First-principles data

Calculations on MnAlSi (P4/nmm) with PBEsol+DMFT yield a largest lasting moment of a d shell in the paramagnet of 1.431 μB, a largest instantaneous moment of a d shell of 2.270 μB and a mass enhancement of the quasiparticles of 3.142.